| compound | system | functional | remark | single stable charge state over the full range of E_F in the Si gap [e] |
|---|---|---|---|---|
| SiO2 on Si(001) | Si dangling bond (backed by three Si, a model of the Pb1 centre) with added Cl near the interface, 0.7 Å into the Si from interface 2 | r²SCAN | one site in one model; shallow levels aren't counted; a lower structure may be missing | 0.00 |